Calculated properties

Q: What does r2SCAN give for an O atom (bonded to 1 In and 2 Zn; 3.54 Å from the defect) at interstitial H (charge -1; as a hydroxyl; nearest metals Zn at 2.5 Å, Ga at 2.6 Å, Zn at 2.6 Å, Ga at 2.8 Å and In at 2.8 Å) in amorphous InGaZnO$_{4}$ cooled from the melt at 270 K/ps (remark: such values missed their lab check; a learned potential made the glass; it may ionize in a larger cell; metals trap two of the electrons, and in HSE06 such forms are almost never as stable as charge +1)?
A: The quadrupole coupling C_Q of ¹⁷O is 5.07 MHz and the field-gradient asymmetry η is 0.65.